Computed values

DFT (r2SCAN) gives hexagonal RbY2TlS4 in P-6m2 a lowest zone-center optical phonon frequency (negative if imaginary) of 40.14 cm-1, a mean phonon thermal conductivity κph at a temperature of 300 K of 2.210 W/mK, a phonon thermal conductivity κph in the plane normal to c at 300 K of 2.933 W/mK, a lattice contribution to the c-axis thermal conductivity at 300 K of 0.764 W/mK and a lattice thermal conductivity (κxx + κyy + κzz)/3 at 300 K with one isotope per element of 2.220 W/mK.

DFT (PBEsol) gives orthorhombic Cs2La2ZnCdSe6 in Amm2 an enthalpy of formation of -1.42 eV/atom.

DFT (LDA) gives orthorhombic ordered ZrS1.5Te0.5 in Pmn2_1 (remark: doubtful: it includes the strain energy of another functional's geometry) an enthalpy of formation of -1.45 eV/atom.

DFT (PBEsol) gives tetragonal ordered Hf0.5Zr0.5O2 in P-4m2 (remark: without LO-TO splitting) a highest Γ-point phonon frequency of 656 cm-1.